When In2PAs (P-4m2) (at 4 GPa) is calculated with GFN1-xTB (tight binding), the minimum optical phonon frequency ω_min at the Γ point (imaginary modes negative) is -27.31 cm⁻¹. We ran PET-MAD-S 1.6 (machine-learned potential) on a nanosheet of ordered Hf₀.₄Zr₀.₆S₂ (-2.4% biaxial strain in its plane) and found that its minimum optical phonon frequency ω_min at the Γ point (imaginary modes negative) is 24.60 cm⁻¹. We ran PET-OMat-S (machine-learned potential) on TaCrN2 (P-6) and found that its minimum optical phonon frequency ω_min at the Γ point (imaginary modes negative) is 108.2 cm⁻¹. When WS₂ (P6₃/mmc) (+1% biaxial strain in the (0001) plane) is calculated with PET-OMat-S+D3(BJ) (machine-learned potential), the minimum optical phonon frequency ω_min at the Γ point (imaginary modes negative) is 22.94 cm⁻¹.